First-principles data

We ran DFT (PBEsol) on K2TlPO4 [Imm2, orthorhombic] (ε_biax = +1.5% in the (001) plane, all other strains zero) and found that its calculated electronic band gap is 3.7 eV.
We ran r2SCAN meta-GGA on In5As2P2Sb [P1, triclinic] (ordered P1 structure with 44% unlike-atom pairs) and found that its calculated electronic band gap is 0.3 eV.
We ran BLYP on V2Re7 [P-3m1, trigonal] (-2.4% equibiaxial strain in (0001)) and found that its calculated electronic band gap is 0.0 eV.
We ran HSE06 hybrid DFT on CdO [Fm-3m, cubic] (ε_biax = +2% in the (001) plane, all other strains zero) (remark: doubtful) and found that its calculated electronic band gap is 0.7 eV. In the lab, unstrained CdO (Fm-3m) shows an optical gap of 2.1 eV (mostly optical values, may exceed electronic gap).
When Cu2ZnGaTe4 [I-4, tetragonal] (ε_[100] = +0.5%, uniaxial) is calculated with HSEsol, the calculated electronic band gap is 0.0 eV.
When CsKMg2BiSb [Aem2] (on the lattice of RbKMg2BiSb) is calculated with evGW0@PBEsol, the calculated electronic band gap is 1.3 eV.
We ran HSE06 hybrid DFT on TaAu6Sb [P4/mmm, tetragonal] (at the lattice parameters of TaPd6Sb) and found that its calculated electronic band gap is 0.0 eV.
We ran PBEsol+DMFT on Hg2CuTi-type Mn2CoGe (ε_[110] = +3.6%, uniaxial) and found that its calculated electronic band gap is 0.0 eV.
When Ag5Al6 [Immm, orthorhombic] (at the lattice parameters of Ir5Al6) is calculated with AM05, the calculated electronic band gap is 0.0 eV.
We ran SCAN on PbCu2SiTe4 [I222, orthorhombic] (at the lattice parameters of BaCu2SiTe4) and found that its calculated electronic band gap is 0.5 eV.
We ran DFT (PBEsol) on HfZrMo4O16 [C2/m, monoclinic] (ε_[100] = +3%, uniaxial) and found that its calculated electronic band gap is 3.0 eV.
When ferrocene (C10H10Fe) [P2_1/c, monoclinic] (under 1 GPa pressure) is calculated with HSE06+D3, the calculated electronic band gap is 4.8 eV.
We ran HSE06+D3 on CClN [I4mm] (at 6 GPa) and found that its calculated electronic band gap is 5.7 eV.
We ran MN12-SX on MgWN2 [P6_3/mmc, hexagonal] (-1% equibiaxial strain in (0001)) and found that its calculated electronic band gap is 1.9 eV.
We ran mBJ on Lu3AlO6 [R3, rhombohedral] (under 9 GPa pressure) and found that its calculated electronic band gap is 6.4 eV.
When Ca2CdPSb [Cmc2_1, orthorhombic] (ε_[100] = +0.5%, uniaxial) is calculated with HSE06 hybrid DFT, the calculated electronic band gap is 1.4 eV.
We ran r2SCAN meta-GGA on TiHf2NbO8 [Cm] (+2.4% uniaxial strain along [001]) and found that its calculated electronic band gap is 0.0 eV.
When Sn2PtTe6 [P-3m1, trigonal] (-3.6% equibiaxial strain in (10-10)) is calculated with HSE06 hybrid DFT, the calculated electronic band gap is 0.0 eV.
We ran HSE06 hybrid DFT on Hf2Zr2C3O [R-3m, rhombohedral] and found that its calculated electronic band gap is 0.0 eV.
We ran r²SCANh on CmCl3 [P63/m] (+3.6% shear strain between [11-20] and [1-100]) and found that its calculated electronic band gap is 5.3 eV.
We ran DD-r²SCANH on AgSbS16F6 [C2/c, monoclinic] and found that its calculated electronic band gap is 4.6 eV.
When Ce2N2Cl5 [Cmmm, orthorhombic] (under 1 GPa pressure) is calculated with HSE06 hybrid DFT, the calculated electronic band gap is 0.0 eV.
When Ca3SiO5 [I4/mcm, tetragonal] is calculated with DD-PBE0, the calculated electronic band gap is 6.7 eV.
When UCu2Ge2 [P4/nmm] is calculated with HSE06 hybrid DFT, the calculated electronic band gap is 0.0 eV. In the lab, UCu2Ge2 (ThCr2Si2 type, I4/mmm) shows a band gap of 0 eV (a metal, no gap).
We ran r2SCAN meta-GGA on CrRh4CuAl2 [P4/mmm] and found that its calculated electronic band gap is 0.0 eV.
We ran optB88-vdW on SrCaIrRh3 [R3m, rhombohedral] and found that its calculated electronic band gap is 0.0 eV.
We ran HSE06 hybrid DFT on Mg4Ag3Ge [R-3m, rhombohedral] and found that its calculated electronic band gap is 0.0 eV.
When Sc2Ti2O7 [Fd-3m, cubic] is calculated with HSE12s, the calculated electronic band gap is 4.4 eV.
When CsCl-type ScP is calculated with mBEEF, the calculated electronic band gap is 0.0 eV. Experiment gives ScP (Fm-3m) a band gap of 1.1 eV.
When Sc3CoIn [P6_3/mmc, hexagonal] (ε_[1-100] = -0.8%, uniaxial) is calculated with r2SCAN meta-GGA, the calculated electronic band gap is 0.0 eV.
We ran GAM on Ba5AuZn4 [P4/mmm] and found that its calculated electronic band gap is 0.0 eV.
We ran r²SCAN+D3(BJ) on MoCl6 [P-31m, trigonal] and found that its calculated electronic band gap is 1.1 eV.